Calculated properties

## rhombohedral Li4Ag2ZnGe (space group R3m), -0.75% uniaxial strain along [0001]
PBE results
density of states within about 0.2 eV of the Fermi level: 0.251 states/eV per atom

## Ti4SSeTe6, free-standing 2D crystal
r²SCAN+D3(BJ) results
density of states within about 0.2 eV of the Fermi level: 0.382 states/eV per atom

## Pb3GeSn2 (space group Imm2), +4.5% biaxial strain in the (010) plane
PBEsol results
density of states within about 0.2 eV of the Fermi level: 0.250 states/eV per atom
energy relative to the unstrained cell: 27.87 meV/atom
mean in-plane stress, positive in tension: 2.593 GPa

## L10 PtZn (space group P4/mmm)
MS2 results
density of states within about 0.2 eV of the Fermi level: 0.227 states/eV per atom
mean Fermi velocity: 11.09 10⁵ m/s

## Mn2As (space group P4/nmm), no spin
PBE+rVV10L results
density of states within about 0.2 eV of the Fermi level: 1.138 states/eV per atom

## hexagonal ZrReS2Te2 (space group P-6m2)
PBE+D3(BJ) results
density of states within about 0.2 eV of the Fermi level: 0.908 states/eV per atom

## tetragonal BaSrNb2O6 (space group P4/mmm)
PBEsol results
density of states within about 0.2 eV of the Fermi level: 0.247 states/eV per atom

## HfZr4CN4 (space group Imm2), +1.5% shear strain between [100] and [001]
PBEsol results
density of states within about 0.2 eV of the Fermi level: 0.310 states/eV per atom
energy relative to the unstrained cell: 1.903 meV/atom
shear stress: 3.430 GPa

## trigonal GaB2AsSb2 (space group P3m1)
PBE results
density of states within about 0.2 eV of the Fermi level: 0.168 states/eV per atom

## orthorhombic Co7Ni (space group Pmm2), +0.75% biaxial strain in the (001) plane
WC results
density of states within about 0.2 eV of the Fermi level: 0.865 states/eV per atom
spin polarisation near the Fermi level: -62.06 %
largest spin moment on one atom: 1.680 μB

## AgBSi (space group P63/mmc), at 2.5 GPa
PBEsol results
density of states within about 0.2 eV of the Fermi level: 0.148 states/eV per atom

## orthorhombic PtSi (space group Pnma), at 12 GPa
LDA results
density of states within about 0.2 eV of the Fermi level: 0.219 states/eV per atom

## NaCl-type TbSe
PBEsol results
density of states within about 0.2 eV of the Fermi level: 3.886 states/eV per atom
mean Fermi velocity: 0.733 10⁵ m/s
spin polarisation near the Fermi level: -91.74 %
largest spin moment on one atom: 5.544 μB
observed: ordered moment 7.5 μB (for Tb, 4.2 K)

## tetragonal Cu2ZnSnO4 (space group P4mm), at 6 GPa
r²SCAN+D3(BJ) results
remark: doubtful: the cell's symmetry or starting geometry may have kept it from a lower structure
density of states within about 0.2 eV of the Fermi level: 0.326 states/eV per atom

## SbAlP2 (space group R3m)
PBEsol results
remark: doubtful
density of states within about 0.2 eV of the Fermi level: 0.153 states/eV per atom

## YLi3 (space group Fm-3m)
PBEsol results
density of states within about 0.2 eV of the Fermi level: 1.216 states/eV per atom
mean Fermi velocity: 2.753 10⁵ m/s
elastic constant C11: 16.94 GPa
elastic constant C12: 24.16 GPa
elastic constant C44: 2.43 GPa

## orthorhombic LaTiSi2 (space group Pmn2_1)
PBEsol results
density of states within about 0.2 eV of the Fermi level: 0.659 states/eV per atom

## KAuO2 (space group P-3m1), on the lattice of AgAuO2
PBEsol results
density of states within about 0.2 eV of the Fermi level: 0.625 states/eV per atom
mean Fermi velocity: 2.278 10⁵ m/s

## tetragonal Zr2AgCuSi4 (space group P-4m2), +1% uniaxial strain along [110], other dimensions held
PBEsol results
density of states within about 0.2 eV of the Fermi level: 0.401 states/eV per atom
energy relative to the unstrained cell: 1.349 meV/atom
uniaxial stress, positive in tension: 2.750 GPa

## tetragonal Zr2Sn3Al3 (space group P-4m2)
PBE results
density of states within about 0.2 eV of the Fermi level: 0.529 states/eV per atom

## TaNbRu6 (space group P4/mmm), +1.5% uniaxial strain along [100]
PBEsol results
density of states within about 0.2 eV of the Fermi level: 1.143 states/eV per atom
uniaxial stress, positive in tension: 4.005 GPa

## YNbInC (space group P63mc), on the lattice of ScNbInC
r2SCAN results
density of states within about 0.2 eV of the Fermi level: 0.346 states/eV per atom

## W2Cu3Co3 (space group Amm2)
PBE results
density of states within about 0.2 eV of the Fermi level: 0.874 states/eV per atom

## MgHfHg6 (space group P-6m2), -2.25% uniaxial strain along [0001]
r2SCAN results
density of states within about 0.2 eV of the Fermi level: 0.435 states/eV per atom
energy relative to the unstrained cell: 2.131 meV/atom
uniaxial stress, positive in tension: -1.509 GPa

## hexagonal MoWN2 (space group P-6m2), +0.8% biaxial strain in the (10-10) plane
r2SCAN results
density of states within about 0.2 eV of the Fermi level: 0.531 states/eV per atom

## rhombohedral Hf3Zr2N5 (space group R-3m)
vdW-DF-C09 results
density of states within about 0.2 eV of the Fermi level: 0.320 states/eV per atom

## Hf3Zr2C2N3 (space group R3m), +1.6% biaxial strain in the (0001) plane, other dimensions held
PW91 results
density of states within about 0.2 eV of the Fermi level: 0.245 states/eV per atom
energy relative to the unstrained cell: 11.37 meV/atom
mean in-plane stress, positive in tension: 8.855 GPa

## trigonal TaVN2 (space group P3m1), at 4.5 GPa
PBEsol results
density of states within about 0.2 eV of the Fermi level: 0.397 states/eV per atom
mean Fermi velocity: 2.650 10⁵ m/s

## trigonal InAuPdSn (space group P3m1), on the lattice of InAuNiSn
PBE results
density of states within about 0.2 eV of the Fermi level: 0.410 states/eV per atom
mean Fermi velocity: 9.452 10⁵ m/s

## rhombohedral AgBi2 (space group R-3m)
AM05 results
density of states within about 0.2 eV of the Fermi level: 0.461 states/eV per atom
Drude plasma energy (mean over directions): 8.341 eV
Drude plasma energy (in the basal plane): 9.026 eV
Drude plasma energy (along c): 6.766 eV
resistivity times mean free path, ρλ (mean over directions): 8.757 10⁻¹⁶ Ω m²
resistivity times mean free path, ρλ (in the basal plane): 7.680 10⁻¹⁶ Ω m²

## rhombohedral CrNbCN (space group R3m)
r2SCAN results
remark: doubtful
density of states within about 0.2 eV of the Fermi level: 0.177 states/eV per atom
spin polarisation near the Fermi level: -96.08 %

## ZrNbN2 (space group P-6m2), -0.5% biaxial strain in the (0001) plane
optB88-vdW results
density of states within about 0.2 eV of the Fermi level: 0.374 states/eV per atom
mean Fermi velocity: 4.186 10⁵ m/s
energy relative to the unstrained cell: 0.952 meV/atom
mean in-plane stress, positive in tension: -3.145 GPa